Ga2B (P2)
functional: DFT-r2SCAN
atomic volume: 15.4 A^3/atom

Mg2CrH8 (I-42m)
functional: DFT-r2SCAN
atomic volume: 7.5 A^3/atom

Sc2CrMoN5 (C2/m)
functional: DFT-r2SCAN
atomic volume: 11.5 A^3/atom

AgNi3Fe2O4(BO3)2 (P2_1/c)
functional: r²SCAN+U
atomic volume: 9.9 A^3/atom

Gd4O5 (C2)
functional: DFT-r2SCAN
atomic volume: 17.4 A^3/atom

CrMoN2 (P-3m1)
functional: DFT-r2SCAN
atomic volume: 9.4 A^3/atom

Mn4Fe5 (I4/mmm)
functional: DFT-r2SCAN
atomic volume: 12.8 A^3/atom

InSbSe (Pm)
functional: r²SCAN+rVV10
atomic volume: 33.4 A^3/atom

NiTiSiO5 (Pnnm)
functional: r²SCAN+U
atomic volume: 12.1 A^3/atom

AgAuCF6 (P-1)
functional: r²SCAN+rVV10
atomic volume: 13.5 A^3/atom

Ba2MoSnAs4 (P-1)
functional: DFT-r2SCAN
atomic volume: 29.4 A^3/atom

CoScVS4 (P4_122)
functional: r²SCAN+rVV10
atomic volume: 18.6 A^3/atom

B5AsN4 (P1)
functional: r²SCAN+rVV10
atomic volume: 9.9 A^3/atom

Zr2Ta6O19 (P63/mcm)
functional: r²SCAN+rVV10
atomic volume: 12.2 A^3/atom

Sc6MnNi (Aea2)
functional: DFT-r2SCAN
atomic volume: 21.9 A^3/atom

Ti2RuO (C2/m)
functional: DFT-r2SCAN
atomic volume: 12.6 A^3/atom